First-principles data

With RPBE, we obtain for elemental rhodium [Fm-3m, #225] (compressed along the [110] axis, cell otherwise free to relax) (remark: not checked against measurements; in r2SCAN an instability sets in before the peak) an ideal compressive strength (first peak of the true stress) of 113.3 GPa and an engineering compressive strain at the peak stress of 17.5 %.